At the r²SCAN level, half-Heusler NbCoSb (F-43m) shows a mean atomic spin moment of cobalt including its induced spin density of 0.98 μ_B.
According to r²SCAN+rVV10 shifted to the HSE06 gap, C17H15BrO (C2) has a direct absorption edge (α = 1 μm⁻¹) of 4.83 eV, a computed onset energy in excess of the band gap Eg of 0.02 eV, a direct absorption edge (α = 10 μm⁻¹) of 5.16 eV, a direct-transition absorption coefficient α(589 nm) of 0.00 per μm and an ideal solar conversion efficiency of a 0.5 micron thick PV cell without phonon-assisted absorption of 0.0 %.
At the r²SCAN level, tetragonal Rh₆IrPd (P4/mmm, no. 123) shows a Rh 4d orbital occupancy per atom of 8.1, a centre of gravity of the occupied Rh 4d states with respect to the Fermi energy of -3.05 eV, an Ir 5d orbital occupancy per atom of 7.7, a centre of gravity of the occupied Ir 5d states with respect to the Fermi energy of -3.81 eV, a Pd 4d orbital occupancy per atom of 9.1 and a centre of gravity of the occupied Pd 4d states with respect to the Fermi energy of -3.45 eV.
According to r²SCAN, cubic MoMn₄Al (F4̄3m, no. 216) has a modulus of rigidity of 78.0 GPa, a modulus of elasticity in tension of 183 GPa, a negative ratio of transverse to axial strain of 0.17, a theoretical density of 7.11 g/cm^3, a bulk modulus of elasticity of 92.6 GPa and a universal elastic anisotropy (AU) of 0.03.
At the r²SCAN level, hexagonal AuVS₂ (P6₃/mmc, no. 194) shows a mean atoms-in-molecules (AIM) basin volume for Au of 22.1 Å³, a mean atoms-in-molecules (AIM) basin volume for V of 9.2 Å³ and a mean atoms-in-molecules (AIM) basin volume for S of 18.7 Å³.
At the r²SCAN level, orthorhombic Co₄Al₃Ge (Pmmm, no. 47) shows a ρλ along the worst axis of 20.4 ×10⁻¹⁶ Ω m².
At the r²SCAN+rVV10 level, monoclinic NbOIBrCl (C2, no. 5) shows a Nb 4d orbital occupancy per atom of 3.0, an occupied Nb 4d band center relative to the valence band maximum of -3.68 eV, an O 2p orbital occupancy per atom of 4.7, an occupied O 2p band center relative to the valence band maximum of -3.79 eV, an I 5p orbital occupancy per atom of 5.1 and an occupied I 5p band center relative to the valence band maximum of -1.37 eV.
At the r²SCAN+U shifted to the HSE06 gap level, Tl3CaNi2F9 (P-3m1) shows a direct absorption edge (α = 1 μm⁻¹) of 5.24 eV, a computed onset energy in excess of the band gap Eg of 0.15 eV, a direct absorption edge (α = 10 μm⁻¹) of 5.42 eV, a direct-transition absorption coefficient α(589 nm) of 0.00 per μm and an ideal solar conversion efficiency of a 0.5 micron thick PV cell without phonon-assisted absorption of 0.0 %.
According to r²SCAN, the 121Sb Mössbauer spectrum of La2Ir4Ga3Sb (P-4m2) has a Sb IS vs. InSb of 2.24 mm/s, an eQV_zz(Sb) of 2.31 mm/s, a principal EFG component Vzz at the Sb site of -5.27 ×10²¹ V/m² and a quadrupole asymmetry parameter for antimony of 0.00.
According to r²SCAN shifted to the HSE06 gap, β-SnF₂ has a long-wavelength refractive index of 1.81, an electronic contribution to the dielectric constant of 3.26, an index of refraction at 589 nm of 1.86, a Δn (long-wavelength limit) of 0.036, an optical anisotropy Δn (589 nm) of 0.044 and an Abbe number of 21.
At the r²SCAN+rVV10 level, orthorhombic LiBaScTe₃ (Cmcm, no. 63) shows a conduction-band effective mass of 0.53 mₑ.
At the r²SCAN level, Sc2Ti2SbAs (I4mm) shows an absolute value of the spin moment μS at the Ti site (SOC included) of 0.71 μ_B.
At the r²SCAN+U level, monoclinic SrNi₂V₂O₈·2H₂O (C2/m, no. 12) shows a heat of formation of -1.92 eV atom⁻¹.
According to HSE06, triclinic KMgCo₂Cl₈ (P1̄, no. 2) has a magnitude of the largest Co magnetic moment within atomic spheres of 2.72 μ_B and a magnitude of the largest Cl magnetic moment within atomic spheres of 0.21 μ_B.
According to r²SCAN, rhombohedral Nb₃V₃Sb₂ (R32, no. 155) has an imaginary part of the interband dielectric function at 3 eV of 18 and an imaginary part of the interband dielectric function at 5 eV of 8.6.
According to r²SCAN+U, triclinic MnAlW₂O₈ (P1̄, no. 2) has a separation of the two highest valence bands in the VBM spin channel of 0.03 eV.